{"formula": "reaction of adsorbed WF6 with adsorbed SiH3 to form adsorbed WF5 and SiH3F on W(110)", "xc": "rev-vdW-DF2", "remark": "DFT didn't follow the whole path", "W–F distance in the transition state, breaking bond [Å]": 1.97, "length of the forming F-Si bond in the transition state [Å]": 3.76, "abs(ν_imag) at the TS, rigid slab [cm-1]": 47, "net Bader charge of the adsorbate at the transition state [e]": -1.55, "E_ZPE(TS) − E_ZPE(IS) [eV]": -0.01}